gas-phase reaction Ru(cyclo[CHCHCHCHN])(EtCp) + Si(OH)3(Si(OH)3) → Ru(Si(OH)3)(EtCp) + Si(OH)3(cyclo[NCHCHCHCH]), second reactant: a molecular model of an oxygen vacancy, which is an Si-Si bond; surface modeled: silica
functional: ωB97X-D3(BJ)
remark: another of the model's groups binds in the highest saddle, which may lie too low
activation entropy at 298 K and 1 bar (from separated reactants, singlet path): -231.9 J/(mol K)
zero-point contribution to the activation enthalpy (from separated reactants, singlet path): 9.2 kJ/mol

exchange reaction HfHF3(g) + SiH4(g) → HfH2F2(g) + SiH3F(g)
functional: ωB97X-D3(BJ)
activation entropy at 298 K and 1 bar (from separated reactants, singlet path): -145.5 J/(mol K)
zero-point contribution to the activation enthalpy (from separated reactants, singlet path): 9.9 kJ/mol

the gas-phase ligand exchange Al(CH3)2Cl + SiH2I2 → Al(CH3)2I + SiH2ClI
functional: ωB97X-D3(BJ)
activation entropy at 298 K and 1 bar (from separated reactants, singlet path): -184.6 J/(mol K)
zero-point contribution to the activation enthalpy (from separated reactants, singlet path): 4.7 kJ/mol

the gas-phase reaction MoH2Cp2 + Si(NH2)(OSiH3)3 → MoH(NH2)Cp2 + SiH(OSiH3)3, second reactant: a molecular model of an amino group on oxide; surface modeled: silicon oxynitride
functional: ωB97X-D3(BJ)
activation entropy at 298 K and 1 bar (from separated reactants, singlet path): -245.6 J/(mol K)
zero-point contribution to the activation enthalpy (from separated reactants, singlet path): 13.9 kJ/mol

the gas-phase protolysis TiFI3 + HI → TiI4 + HF
functional: ωB97X-D3(BJ)
activation entropy at 298 K and 1 bar (from separated reactants, singlet path): -147.0 J/(mol K)
zero-point contribution to the activation enthalpy (from separated reactants, singlet path): -1.6 kJ/mol